Calculated properties

Compound; Symmetry; Case; Theory; Remark; Result
In4TeSeS2; -; sheet, +2% uniaxial strain in its plane, at right angles to a shortest lattice vector, other dimensions held; GLLB-SC; -; hole mass (harmonic mean over directions) 0.304 m_e
HfTiO4; C2/m; +0.8% biaxial strain in the (001) plane; rev-vdW-DF2; doubtful; hole mass (harmonic mean over directions) 1.918 m_e
Li3LaPSb; No. 156; -; PBE; -; "hole mass (harmonic mean over directions) 0.303 m_e; shear modulus (Hill average) 33.06 GPa; Young's modulus (Hill average) 80.45 GPa; elastic constant C11 100.7 GPa; elastic constant C12 19.22 GPa"
Ca2ZrTiO6; Pmm2; -; PBE; doubtful; hole mass (harmonic mean over directions) 1.742 m_e
InGaAlP3; P3m1; -; PBE; -; hole mass (harmonic mean over directions) 0.284 m_e
Li4SiCS6; No. 5; -; optB88-vdW; -; hole mass (harmonic mean over directions) 0.991 m_e
Na2Zn2CSe; No. 99; +3% uniaxial strain along [110], other dimensions held; PBEsol; doubtful; hole mass (harmonic mean over directions) 0.766 m_e
cubic Ba2BiTaO6; No. 225; -; PBEsol; -; hole mass (harmonic mean over directions) 0.359 m_e
copper scandium aluminum oxide (Cu2ScAlO4); No. 12; -; LDA; doubtful; hole mass (harmonic mean over directions) 1.053 m_e
Sr3Zr2SnO9; P4/mmm; -; AM05; -; hole mass (harmonic mean over directions) 1.443 m_e
yttrium scandium niobium oxide (YScNb2O8); No. 3; +1.5% biaxial strain in the (001) plane, other dimensions held; PBEsol; -; "hole mass (harmonic mean over directions) 1.849 m_e; mean in-plane stress, positive in tension 3.218 GPa"
GaAl3P2As2; No. 6; +0.8% uniaxial strain along [001]; GLLB-SC; -; hole mass (harmonic mean over directions) 0.305 m_e
B2NP; No. 156; -; LDA; -; "hole mass (harmonic mean over directions) 0.330 m_e; shear modulus (Hill average) 205.2 GPa; Young's modulus (Hill average) 474.4 GPa; elastic constant C11 494.5 GPa; elastic constant C12 88.89 GPa"
Ba3ZrTi2O9; Cmm2; -; GLLB-SC; doubtful; hole mass (harmonic mean over directions) 1.527 m_e
K3Ta2NbO9; P4/mmm; +6.75% shear strain between [100] and [001]; PBE; doubtful; hole mass (harmonic mean over directions) 1.473 m_e
tantalum niobium oxide (TaNbO5); No. 26; +3% biaxial strain in the (010) plane, other dimensions held; RPBE; doubtful; hole mass (harmonic mean over directions) 4.629 m_e
aurous bromide (AuBr); -; freestanding sheet; PBE; -; "hole mass (harmonic mean over directions) 0.546 m_e; mean in-plane Young's modulus of the sheet 7.56 N/m"
scheelite SrWO4; I41/a; at 2.5 GPa; PBEsol; doubtful; hole mass (harmonic mean over directions) 2.336 m_e
SrMgOS; R3m; at 12 GPa; PBE; -; hole mass (harmonic mean over directions) 0.624 m_e
Sb2SSeI2; -; freestanding sheet, -3% biaxial strain in its plane; r²SCAN+D3(BJ); doubtful; hole mass (harmonic mean over directions) 1.483 m_e
CsCl-type caesium bromide; No. 221; at 2 GPa; r2SCAN; doubtful; hole mass (harmonic mean over directions) 1.046 m_e
cesium lithium bismuth bromide (Cs2LiBiBr6); No. 225; -1% uniaxial strain along [111]; GLLB-SC; -; hole mass (harmonic mean over directions) 1.547 m_e
TiSi5N8; F-43m; -; rSCAN; doubtful; hole mass (harmonic mean over directions) 0.850 m_e
ScB3N4; No. 8; -; PBE; doubtful; hole mass (harmonic mean over directions) 1.702 m_e
Cs4SnTeS3; Imm2; Cm order with 33% unlike pairs; LDA; doubtful; hole mass (harmonic mean over directions) 2.078 m_e
indium scandium aluminum nitride (In2ScAlN4); No. 8; on the lattice of In2GaAlN4; vdW-DF2; -; hole mass (harmonic mean over directions) 1.721 m_e
LaScGa2O6; P4/mmm; -; PBEsol; doubtful; hole mass (harmonic mean over directions) 1.165 m_e
ordered GaP0.25As0.75; No. 38; -3% biaxial strain in the (001) plane; r2SCAN; -; "hole mass (harmonic mean over directions) 0.159 m_e; energy relative to the unstrained cell 17.43 meV/atom; mean in-plane stress, positive in tension -4.385 GPa"
Ba2AlNbO6; P4/mmm; -; r²SCAN+D3(BJ)-ATM; doubtful; hole mass (harmonic mean over directions) 1.443 m_e
cubic perovskite yttrium monoaluminate; -; -; PBEsol; -; "hole mass (harmonic mean over directions) 0.723 m_e; shear modulus (Hill average) 148.2 GPa; Young's modulus (Hill average) 361.9 GPa; elastic constant C11 404.7 GPa; elastic constant C12 122.0 GPa"
HfZr3O8; Pmm2; +2% biaxial strain in the (001) plane; vdW-DF-cx; doubtful; hole mass (harmonic mean over directions) 1.392 m_e
GaAlSb2; Cm; -; PBE; -; hole mass (harmonic mean over directions) 0.083 m_e